Calculated properties

Within r2SCAN meta-GGA, wurtzite boron phosphide is found to have an elastic stiffness constant C13 of 21.06 GPa, an elastic stiffness constant C33 of 477.3 GPa, an elastic stiffness constant C44 of 143.8 GPa, a Poisson's ratio (Voigt–Reuss–Hill average) of 0.119, a Vickers hardness (empirical model) of 26.27 GPa and a vL (polycrystal) of 11.64 km s⁻¹. As measured, BP (F-43m) has a Poisson's ratio of 0.19. As measured, BP (sphalerite (L.T.), F-43m) has a microindentation hardness of 37 GPa.
Within DFT (PBEsol), Al₃P₂As (#156) (lattice fixed to that of Ga₃P₂As) is found to have an elastic stiffness constant C13 of 49.11 GPa, an elastic stiffness constant C33 of 164.2 GPa and an elastic stiffness constant C44 of 38.17 GPa.
AsAlO₃ (#160) was studied in PBEsol+D3(BJ), where its elastic stiffness constant C13 equals 34.42 GPa, its elastic stiffness constant C33 equals 194.0 GPa, its elastic stiffness constant C44 equals 40.63 GPa, its Poisson's ratio (Voigt–Reuss–Hill average) equals 0.280, its vL (polycrystal) equals 6.644 km s⁻¹ and its polycrystalline transverse sound velocity equals 3.672 km s⁻¹.
Within rVV10, zinc silicon nitride (ZnSiN₂) (#187) is found to have an elastic stiffness constant C13 of -2.39 GPa, an elastic stiffness constant C33 of 97.78 GPa, an elastic stiffness constant C44 of 7.62 GPa and a Poisson's ratio (Voigt–Reuss–Hill average) of 0.424.